Simulation summary

PBEsol gives GaAl6PAs6 in No. 8 a ΔH_f of -0.4 eV per atom.
PET-OMat-S (machine-learned potential) gives Ir3AuAlB7 in No. 6 a ΔH_f of 0.1 eV per atom.
PBE gives BaCaHf2O6 in No. 121 a ΔH_f of -3.4 eV per atom.
optB88-vdW gives Mg2LiNi3In2 in P-4m2 (remark: doubtful: it includes the strain energy of another functional's geometry) a ΔH_f of -0.2 eV per atom.
r2SCAN gives AuNi3Ag2Sn2 in No. 25 (remark: doubtful: it includes the strain energy of another functional's geometry) a ΔH_f of 0.0 eV per atom.
PET-OMat-S (machine-learned potential) gives RuNiSi2 in No. 123 a ΔH_f of -0.4 eV per atom.
SevenNet-l3i5 (machine-learned potential) gives Ga5AlN6 in No. 8 a ΔH_f of -0.7 eV per atom.
PET-OMAD-S (machine-learned potential) gives PtZnAl2 in P-3m1 a ΔH_f of -0.4 eV per atom.
revPBE predicts that K2PbCuCl6 in No. 225 has a ΔH_f of -1.3 eV per atom.
LDA gives LaAlSi in No. 109 a ΔH_f of -0.7 eV per atom.
PBEsol predicts that TlGaTi2S6 in No. 25 has a ΔH_f of -0.8 eV per atom.
PBE gives Mn3HgSTe3 in No. 156 (remark: doubtful: it includes the strain energy of another functional's geometry) a ΔH_f of -0.3 eV per atom.
LDA predicts that Li2TaNbO6 in C2 (remark: doubtful: it includes the strain energy of another functional's geometry) has a ΔH_f of -3.0 eV per atom.
LDA predicts that ReSSe in No. 160 has a ΔH_f of -0.3 eV per atom.
r2SCAN predicts that Ba3NiP2O in No. 123 (remark: doubtful: it includes the strain energy of another functional's geometry) has a ΔH_f of -1.3 eV per atom.
SevenNet-0 (machine-learned potential) predicts that CuGaSn2O6 in No. 146 has a ΔH_f of -1.4 eV per atom.
PET-OMAD-S (machine-learned potential) gives Sc3GaC in No. 221 a ΔH_f of -0.7 eV per atom.
WC gives Au3Ag2In2Sn3 in No. 6 (remark: doubtful: it includes the strain energy of another functional's geometry) a ΔH_f of -0.1 eV per atom.
MACE-MPA-0+D3(BJ) (machine-learned potential) gives Ce3HfO8 in C2/m a ΔH_f of -3.7 eV per atom.
r2SCAN gives Th2SbPTe2 in No. 115 a ΔH_f of -1.2 eV per atom.
TPSS gives WMoS2Se2 in No. 156 (remark: doubtful: it includes the strain energy of another functional's geometry) a ΔH_f of -0.7 eV per atom.
When WTe2 (Pmn21) is measured, the formation enthalpy is -38 kJ/mol (single crystal, 298.15 K, fluorine combustion calorimetry). LDA gives 1T-tungsten ditelluride in No. 164 (remark: doubtful: it includes the strain energy of another functional's geometry) a ΔH_f of 0.2 eV per atom.
PET-OMat-S (machine-learned potential) gives Fe4Co3Pt in No. 229 a ΔH_f of 0.0 eV per atom.
vdW-DF2 predicts that spinel tin nitride in No. 227 (remark: doubtful: it includes the strain energy of another functional's geometry) has a ΔH_f of 0.4 eV per atom.
PBE gives Ba2AlTaO6 in Fm-3m a ΔH_f of -3.0 eV per atom.
PBEsol+D3 predicts that SnGeSi2O8 in No. 150 (P321 order with 0% unlike pairs) (remark: doubtful: it includes the strain energy of another functional's geometry) has a ΔH_f of -1.9 eV per atom.
PBE gives Sn2Si3Ge5 in No. 160 a ΔH_f of 0.1 eV per atom.
MACE-MPA-0 (machine-learned potential) predicts that ZnAlC in No. 216 has a ΔH_f of 0.6 eV per atom.
In the lab, ZrN (Fm-3m) shows a formation enthalpy of -87 kcal/mol (298 K). r²SCAN+rVV10 gives rock-salt ZrN in Fm-3m (remark: doubtful: it includes the strain energy of another functional's geometry) a ΔH_f of -2.1 eV per atom.
PBEsol gives FeCo3PtNi3 in No. 115 a ΔH_f of 0.0 eV per atom.
r2SCAN gives KScPb2O6 in No. 38 a ΔH_f of -1.6 eV per atom.
SevenNet-l3i5 (machine-learned potential) gives Al4P3N in P-43m a ΔH_f of -0.7 eV per atom.